First-principles data

## N1 Zr1 (Fm-3m, cubic), interstitial boron (B_i) diffusion, at rest B takes a site of N and pushes that atom out
PBEsol on rescaled r²SCAN geometries results
remark: not checked against measurements
migration barrier for 3D diffusion without ZPE correction: 2.41 eV
activation energy for three-dimensional migration including r2SCAN zero-point energy: 2.38 eV